Simulation summary

When monoclinic ordered PtSe0.5S1.5 [C2/m, monoclinic] (at 600 K) is calculated with r²SCAN+rVV10, the lattice thermal conductivity κL in the a direction is 17 W m-1 K-1, the lattice thermal conductivity along the b axis is 49 W m-1 K-1 and the lattice thermal conductivity along the c axis is 38 W m-1 K-1.